First-principles data

formula	space group	case	functional	a-axis length [Å]	unit cell dimension c [Å]	density [g/cm^3]	mean nearest-neighbor separation [Å]	minimum distance from Se to its nearest neighbors [Å]	maximum distance from Se to its first-shell neighbors [Å]	observed
ZrSe2	#164	+2% [1-100] uniaxial strain	PBE+D3(BJ)	3.786	5.997	5.624	2.683	2.683	2.698	unstrained ZrSe2 (CdI2 type, P-3m1): a = 3.77, c = 6.14 Å; unstrained ZrSe2 (P-3m1): density 5.47 g/cm³